zirconium silicate (ZrSiO4) in I41/amd, substitutional Ni impurity at the Si site; r²SCAN with HSE06 band edges (remark: less sure for a partly filled d or f shell; the carriers may be the host's own; a charge may not be stable; the host's gap may be too narrow; this method missed its lab check); ε(-2/-3) − E_v 6.04 eV; E_c − ε(-2/-3) 0.41 eV
VN in P-6m2, Ta migration by the vacancy mechanism, on V's site, paired with a vacancy of V; RPBE on r²SCAN geometries (remark: not checked against measurements; activation energies built on it missed their lab check); migration energy in the (001) plane 3.03 eV; E_m (3D), upper bound 3.53 eV; E_saddle,max (solute hops) − E_min (solute–vacancy pair) 3.03 eV
LaAlO3 in the amorphous state, reaction Al-O + H2O → Al-OH + H-O of one molecule with one Al-O bond, at a representative 1.78 Å Al–O bond, with the attacked Al coordinated by 4 O, and the leaving O by 2 Al and 1 La at 114° and 122° to that bond; r²SCAN on r²SCAN+rVV10 geometries (remark: barely checked against measurements; a learned potential made the glass; other bonds change too; probably about 0.2 eV too low, to judge by coupled cluster on molecules; the search is unsure in glasses with a metal; includes the molecule's move from another atom, where it may react more easily); activation energy relative to the molecule's lowest-energy state next to the bond 1.56 eV
attack of HF2⁻ on Si(OH)3-OHf(OH)3 (a cluster representing hafnium silicate) that breaks the Si–O bond in water, associative pathway, 3 additional explicit waters, etchant concentration 1 mol/L; PBE0-D3(BJ)/SMD//B3LYP-D4 (remark: this method missed its lab check; the change with temperature is unreliable; the metal has fewer neighbors than in many solids, so may react far more easily than its film; the metal may hold too few waters; forms with a further bridge, which can be much lower, were left out); log₁₀(k_TST/s⁻¹) per bond (80 °C, [etchant] = 1 M) 3.0
amorphous oxide of Ga and Zn in the atomic ratio 5:1, O atom (bonded to 3 Ga; 2.73 Å from the defect) at an O vacancy holding one H (charge +1; as H on metal; the missing O was bonded to 3 Ga; nearest metals Ga at 1.8 Å, Ga at 1.8 Å, Ga at 2.0 Å, Zn at 2.9 Å and Ga at 3.0 Å); LAK on r²SCAN geometries (remark: such values missed their lab check; a learned potential made the glass); ¹⁷O quadrupole coupling C_Q (eQV_zz/h) 3.95 MHz
rutile tin dioxide in P42/mnm, substitutional Mn impurity at the Sn site, 1×10^20 uncharged defects per cm³, each with 3 unpaired electrons, mean over directions; PBEsol (partly with r²SCAN force constants) + T-matrix and Boltzmann transport (remark: the same calculation in r2SCAN missed its lab check; leaves out scattering by the defect's spin or reorientation); phonon heat conductivity at a temperature of 200 K 51.9 W m⁻¹ K⁻¹; phonon heat conductivity at a temperature of 400 K 24.3 W m⁻¹ K⁻¹; phonon heat conductivity at a temperature of 600 K 15.7 W m⁻¹ K⁻¹
SiCl4 on the CH3O-modified NbSi2(10-12) slab (silicon termination, initial CH3O surface density 3.9 per nm²), 1.53 nm² surface supercell; optB88-vdW//rev-vdW-DF2 (remark: the same calculation in rev-vdW-DF2 missed its lab check on clean surfaces); binding energy to the surface (negative if bound) -0.55 eV; ΔΔE_ads vs. clean surface (positive = weaker binding) -0.03 eV
the aqueous equilibrium [NbO(OH)3(H2O)2] + Br⁻ + H⁺ ⇌ [NbOBr(OH)2(H2O)2] + H2O; DLPNO-CCSD(T)/CBS//B3LYP-D4 plus ωB97M-V/SMD solvation with no outer waters and a literature proton hydration energy (remark: not checked against measurements, and ωB97M-V/SMD's mean absolute error on binding constants is 9.3 log units); base-10 logarithm of the equilibrium constant at 25 °C 6.4
otherwise clean Si(001)-2×1 with one P atom in the nearest like top site not bonded to the site, reaction SiH2Cl* → SiHCl* + H* (decomposition of an adsorbed fragment; the group's H moves to a surface Si atom that is three or more bonds from its site, and its Si atom bonds to a surface Si atom that is two bonds from its site) at the two atoms of one dimer (Si-SiH2Cl and Si-Cl), surface cell area 2.36 nm²; rev-vdW-DF2//r²SCAN+rVV10 (remark: r2SCAN+rVV10 missed its lab check on barriers; a bare dimer is flat rather than buckled in some state; a lower path may exist; its electronic state is in doubt; the reference surface relaxed to a lower form); activation barrier 1.27 eV
splitting of the Si–Si linkage in Si(SiH3)2F-SiH3 (a molecular model of silicon) by the combined action of HF and H3O⁺ in water, microsolvated by 3 additional H2O, c(preassociated etchant) = 1 mol/L, associative path; r²SCAN-D4/SMD//B3LYP-D4 (remark: this method missed its lab check); Δ‡G at 25 °C (greatest increase from the reactants or any preceding local minimum) 132.2 kJ/mol; base-10 logarithm of the per-bond Eyring rate in s⁻¹ at 25 °C and a pre-associated etchant concentration of 1 mol L⁻¹ -10.4
Mo(110) covered by a half-monolayer O adlayer in threefold hollows, (2×1) periodicity, one impact of a neutral 15 eV Ar atom, θ = 0°, impact point 0.1 Å from the topmost atom, O, trajectory 0.10 Å from O sitting 1.1 Å above the top and 1.65 Å from top-level Mo, T = 0 K, depth measured downward from the host's top atom, negative above it; r²SCAN molecular dynamics (remark: one trajectory, not a mean); slab KE at t = 94.7 fs 4.51 eV; slab KE at t = 115.7 fs 4.27 eV; slab KE at t = 136.7 fs 3.64 eV; slab KE at t = 157.7 fs 5.85 eV; slab KE at t = 200.3 fs 6.45 eV; slab KE at t = 284.2 fs 4.45 eV
wurtzite indium nitride, substitutional Re impurity at the In site; r²SCAN with HSE06 band edges (remark: a further charge may be stable; this method missed its lab check); most positive stable charge state 4 e; lowest stable charge state 0.00 e
amorphous In-Ga oxide (In:Ga = 1:2), O atom (of a hydroxyl; neighbours Ga at 1.94 Å (which has 4 O), Ga at 2.04 Å (6 O), In at 2.46 Å (3 O); H at 0.982 Å; 0.98 Å from the defect) at interstitial H (charge -1; as a hydroxyl; nearest metals Ga at 2.5 Å, Ga at 2.6 Å, In at 2.9 Å, In at 3.1 Å and Ga at 3.3 Å); r²SCAN ΔSCF (remark: a learned potential made the glass; it may ionize in a larger cell; metals trap two of the electrons, and in HSE06 such forms are almost never as stable as charge +1; without the cell's charged background, about 0.2 eV higher per unit of positive charge); core-electron binding energy shift ΔCEBE of O 1s from the O mean in the defect-free film 1.52 eV
bare θ-TaN(0001), ending in Ta, etch step HF(g) → F (on 3 Ta) + H (on 3 Ta) (HF breaking its H-F bond), 0.89 nm² cell; r²SCAN+rVV10 (remark: not checked against measurements; no saddle was found; the surface is metastable, as it has a lower form); activation energy from the initial state 0.00 eV
α-cristobalite SiO2(101) with 4.9 single silanols per nm², reaction O-Al(iBu)2* + NH3 → O-Al(iBu)(NH2)* + isobutane (co-reactant's ligand exchange; following O-H* + Al(iBu)3 → O-Al(iBu)2* + isobutane; the grafted Al is bonded to one O and one OH of the surface), 1.63 nm² cell; r²SCAN+rVV10; slab HOMO energy vs. vacuum after reaction (any gas-phase product removed) -6.54 eV; lowest unoccupied eigenvalue of the final-state slab (E_vac = 0, any gas-phase product removed) -1.27 eV; reaction-induced change in the cell's outward surface dipole, with any gaseous byproduct removed, relative to the surface before the step 0.49 e Å
gallium nitride (GaN) in P63mc, Cu_Ga at an a-type edge threading dislocation, Burgers vector 1/3⟨11-20⟩, line along [0001], glide plane (1-100), core structure: 5/7 ring, one defect per 10.4 Å of line; DFT (r2SCAN) (remark: not checked against measurements); (+1/0) transition level above the bulk valence band maximum for the defect in bulk material 0.19 eV; (0/-1) transition level above the bulk valence band maximum for the defect in bulk material 0.92 eV; (-1/-2) transition level above the bulk valence band maximum for the defect in bulk material 2.29 eV
chlorinated α-Al2O3(0001) (5.1 terminal Cl/nm², 5.1 bridging OH/nm²), C atom (in C4H10AlO; bonded to 3 H and C; 0.6 Å above the adsorbate-free surface's top heavy atom) of the adsorbed product of the step O-H* + AlMe2(OiPr) → O-AlMe(OiPr)* + CH4, surface coverage 0.73 nm⁻²; PBEsol ΔSCF on r²SCAN+rVV10 geometries (remark: its lab check passed, but had no case like this; the product may have lower forms); C 1s binding energy (referenced to the vacuum level of the adsorbate-free surface, calibrated to one measured line) 290.97 eV
fully strained Si0.5Ge0.5 on Si(001), Si atom (bonded to 2 Si at 2.34 to 2.42 Å and 1 Ge at 2.42 Å; 2.0 Å from the defect's centre; 6.4 Å into the Si0.5Ge0.5 from the interface) at a Si vacancy (charge -2; 7.7 Å into the Si0.5Ge0.5 from the interface) in a stack; HSE06 ΔSCF (remark: atoms' shifts narrowly missed their lab check; one small model of the interface; not converged with the cell's size; the frozen core made Si's shifts 12% too large in test molecules); ΔBE(Si 2p) vs. the interior average of defect-free Si0.5Ge0.5 -0.98 eV
amorphous oxide of In and Ga in the atomic ratio 1:5, O atom (bonded to 3 Ga; 3.69 Å from the defect) at an O vacancy (charge +2; the missing O was bonded to 3 Ga; nearest metals Ga at 1.9 Å, Ga at 1.9 Å, Ga at 2.0 Å, Ga at 3.5 Å and Ga at 3.6 Å); DFT (r2SCAN) (remark: not checked against measurements; a learned potential made the glass; without the cell's charged background, about 0.2 eV higher per unit of positive charge; with the core hole its sign may differ); O 1s binding energy shift without final-state effects, relative to the O average in the defect-free film -0.14 eV; O 1s BE shift (initial state only, same atom, defective minus pristine) 0.30 eV
clean RuAl(110), surface Ru atom (bonded to 6 Al and 4 Ru, and to 2 C of the adsorbate; 0.1 Å above the adsorbate-free surface's top heavy atom; one of 2 alike) beside intact adsorbed Pt(MeCp)Me3, surface coverage 1.00 nm⁻²; r²SCAN ΔSCF on r²SCAN+rVV10 geometries (remark: its lab check passed, but had no case like this; partly dissociated, with a bond stretched by over 18%; its calibration, in a metal, may not carry over; at best metastable, as a reacted form is lower); BE(Ru 3d5/2) relative to the Fermi edge with single-line experimental calibration 278.86 eV
Cd (single atom) / free-standing pristine 1L 1T-PtS2, as adsorbed, periodic sheet model with 48 atoms; r²SCAN+rVV10; highest occupied level relative to vacuum on the atom side -5.45 eV; LUMO energy referenced to vacuum at the atom-bearing face -4.29 eV
gas-phase reaction RuH2(PF3)4 → RuH2(PF3)3 + PF3; a collision-limit estimate on ωB97M(2)//PBE0-D3(BJ) with Lindemann falloff (remark: not checked against measurements); upper-limit log10 k (k in s⁻¹) at 300 °C with 100 Pa of N2 as bath gas 1.3
monoclinic HfO2 in P21/c, Lu on Hf's site next to W on Hf's site, in its lowest form at each charge; hybrid DFT (HSE06) (remark: not checked against measurements); relaxation volume in charge state +1 with the Fermi level at the valence band maximum -0.5 Å³; V_rel (q = +1, E_F = CBM) -0.4 Å³; sensitivity of the defect formation energy to biaxial tensile strain in the (001) plane, charge state +1, electron chemical potential at the VBM 35 meV/%; strain derivative of the defect formation energy under uniaxial tension along [100], charge state +1, Fermi level at the VBM 33 meV/%
clean InP(111)A-2×2, neutral Si atom on In's site, 1.80 nm² cell; r²SCAN+rVV10; Bader partial charge on silicon in the outermost atomic layer 1.38 e; Bader charge of Si in the third atomic layer 1.94 e; silicon Bader charge, fifth atomic layer 1.88 e
Mg-Zr co-doped h-BN-like AlN (8.33% Mg, 8.33% Zr of cation sites), constrained to be planar, -1% biaxial strain relative to the wurtzite phase's (0001) plane, one Al40Mg4Zr4N48 SQS cell; HSE06 on r²SCAN+rVV10 geometries (remark: not checked against measurements); film energy relative to the wurtzite-type film 388.5 meV per formula unit
gaseous Ru(C2H4)(CO), name: carbonyl(ethylene)ruthenium; binary-encounter-Bethe (BEB) theory on G0W0 levels//ωB97X-D3(BJ) (remark: not checked against measurements; a ground state's spin is unsure); rate coefficient for ionization by electron impact (Maxwell–Boltzmann distribution, k_BT_e = 2 eV) 1.3e-15 m³/s; rate coefficient for ionization by electron impact (Maxwell–Boltzmann distribution, k_BT_e = 3 eV) 7.2e-15 m³/s; rate coefficient for ionization by electron impact (Maxwell–Boltzmann distribution, k_BT_e = 5 eV) 3.4e-14 m³/s; rate coefficient for ionization by electron impact (Maxwell–Boltzmann distribution, k_BT_e = 10 eV) 1.4e-13 m³/s
amorphous In-Ga-Zn-O (In:Ga:Zn = 2:3:1), O atom (bonded to 2 Ga and 1 Zn at 1.84 to 2.14 Å), defect-free, melt-quenched sample 4; HSE06 on r²SCAN geometries (remark: such values missed their lab check; a learned potential made the glass); ¹⁷O quadrupole coupling C_Q (eQV_zz/h) 3.95 MHz
β-ZrF4(100) with one added ZrF4 unit, reaction Zr(NH2)3* + F* + NH3(g) → Zr(NH2)4* + HF(g) at the added Zr atom (originally bonded to 6 F), 1.54 nm² cell; r²SCAN+rVV10 (remark: not checked against measurements; a state may be metastable); reaction energy of the ligand's uptake 0.97 eV
cleavage of Si3H8* into SiH3SiH2SiH2* and H* on CsCl-structured RuSi(110) with Ru/Si termination and 7.2 preadsorbed Cl per nm², 0.97 nm² surface supercell; rev-vdW-DF2 (remark: this method missed its lab check on clean surfaces' barriers; the surface itself rearranges; the layer rearranges into a higher form than its reference, and a lower one may exist; the barrier may be too high, as the path starts above the reactants' lowest state; the saddle has no imaginary mode on a rigid slab; the saddle is mainly another motion than the bond's breaking); reverse activation barrier from the separately adsorbed products 0.14 eV
interstitial H near the interface of SiO2 on relaxed Si0.5Ge0.5(001), 0.3 Å into the Si0.5Ge0.5 from interface 1, bonded to 2 Si at charge +1, bonded to 1 Si at charge -1, Fermi level at the VBM of Si0.5Ge0.5, against H2 molecules; DFT (r2SCAN) (remark: one site in one model; not checked against measurements); defect formation energy in charge state +1 0.81 eV; defect formation energy in charge state 0 1.34 eV; defect formation energy in charge state -1 1.48 eV
As-vacancy defect near the interface of pseudomorphically strained In0.5Al0.5As on In0.5Ga0.5As(001), distance into In0.5Al0.5As from interface 1: 2.2 Å, first coordination shell of 2 Al and 2 In; TASK (remark: one site in one model; the defect moves or rebonds away from this site; includes a wider rearrangement of the stack; not converged with the cell's size; the same calculation in HSE06 missed its lab check); effective correlation energy U_eff at charge state -2 -0.30 eV
amorphous oxide of In and Zn in the atomic ratio 1:1, 12 O atoms (those within 4 Å of the defect) at interstitial H (charge -1; as H on metal; nearest metals Zn at 1.7 Å, In at 1.9 Å, Zn at 2.9 Å, Zn at 3.3 Å and Zn at 3.4 Å); DFT (r2SCAN) (remark: not checked against measurements; a learned potential made the glass; usually not the lowest form at this charge; includes a lasting rearrangement of the glass; without the cell's charged background, about 0.2 eV higher per unit of positive charge); initial-state contribution to the mean oxygen 1s binding-energy shift from the same atoms in the absence of the defect 0.11 eV